Calculated properties

| compound | space group | case | functional | remark | substitution energy E_sub [eV] |
|---|---|---|---|---|---|
| C1 In1 Yb3 | Pm-3m | Mg on the In site, 1-in-8 replacement | MACE-MPA-0 (machine-learned potential) | - | 0.88 |
| Fe2B (diiron boride) | I4/mcm | Mo on the Fe site, 1-in-16 replacement | HSE06 | doubtful | 0.48 |